Q: What does r²SCAN give for the (100) surface of Cs2SnO3 (space group Cmcm)?
A: The specific surface energy is 0.33 J/m^2.

Task: estimate the r²SCAN result for PdCuZn2 (space group Pmmn).
Answer: total magnetic moment per atom 0.00 μ_B/atom